Calculated properties

Q: What does r2SCAN give for Ba2Pd4GaGe3 [P-4m2, No. 115]?
A: The modulus of the gallium nuclear quadrupole coupling e²Qq/h is 3.15 MHz and the highest ν_NQR(Ga) is 1.57 MHz.

Q: What does r2SCAN give for Zr3TiN [Pm-3m, No. 221]?
A: The plasma energy is 3.02 eV, the square root of the mean-square Fermi velocity is 3.37 ×10⁵ m/s and the resistivity–mean free path product (ρλ) is 18.6 ×10⁻¹⁶ Ω m².